Calculated properties

Within HSE06, NaAlS₂ (sodium aluminum sulfide) (space group P4̄m2, No. 115) is found to have a calculated Eg (direct) of 3.80 eV.
Within HSE06, calcium tetraborate (space group Pmn2₁, No. 31) is found to have a calculated Eg (direct) of 8.90 eV, a ρ of 3.35 g cm⁻³ and a formation energy with respect to competing phases of 18 meV/atom.
Ba3SbBO3 (space group P63/mmc) was studied in HSE06, where its calculated Eg (direct) equals 2.43 eV and its calculated band gap with SOC equals 2.29 eV.
NdAgTi2O6 (space group Pmc21) was studied in HSE06 (remark: 4f levels left out), where its calculated Eg (direct) equals 3.80 eV and its calculated band gap with SOC equals 3.70 eV.